Calculated properties

cubic CaF2, (111) facet; r2SCAN; surface energy: 0.5 J/m² [lab value: surface energy = 0.45 J/m² (single crystal, (111) face, low temperature, cleavage)]
sinoite (Si2ON2), Na_i; the study of a defect (r2SCAN, against HSE06's band edges); defect formation energy E_f (EF at midgap, most favorable chemical potentials): 0.13 eV; ΔEf of the interstitial (EF at mid-gap, μ of the pure element): -0.64 eV
NiSi64 (R-3m), Rh_Si; the study of a defect (r2SCAN, against HSE06's band edges); defect formation energy E_f (EF at midgap, most favorable chemical potentials): 1.62 eV
BaBi3Fe3TiO12 (R3); r2SCAN; magnetic moment per atom: 0.0 Bohr magnetons per atom